Computed values

r2SCAN on HSE06 geometries predicts that Cr(Al) in alpha-Al2O3 (charge +1, spin 1, about C1 symmetry, nucleus: O with 1 Cr at 1.84 Å and 3 Al at 1.89 to 2.04 Å, 1.84 Å from the atom with the most spin) has a ¹⁷O nuclear quadrupole coupling e²Qq/h of -2.59 MHz and a N↑ − N↓ in the atom's Voronoi cell of 0.004 electrons.